DFT results

crystal  space group  method  result
In2SnO5  Cmcm  DFT-HSE06  formation energy -1.61 eV/atom
(10-11)-oriented ZnTi3N2 surface  P63/mmc  DFT-r2SCAN  surface energy 1.90 J/m2
perovskite SrBiO3  -  DFT-PBEsol  density 7.46 g/cm³
CdAl3SnAs5  P1  DFT-r2SCAN  volume 24.8 Å³/atom